We ran rev-vdW-DF2 on CH3CHI(ads) on Cl-precovered Mo(110) with an Cl areal density of 8.9 × 10^14 cm⁻² (1.12 nm² cell) (remark: the layer rearranges into a higher form than its reference, and a lower one may exist) and found that its smallest bond length between C of the adsorbate and Mo of the surface is 2.25 Å, its largest C-H bond length inside the adsorbate is 1.10 Å, its d(C–C) in the adsorbate is 1.52 Å and its carbon–iodine bond length in the adsorbate is 2.24 Å.